Within AM05, cubic sodium peroxide (NaO) [Pm$\bar{3}$m, cubic] is found to have a formation enthalpy of -0.7 eV per atom. Experiment gives Na2O2 (P-62m) a formation enthalpy of -510.9 kJ/mol (298 K).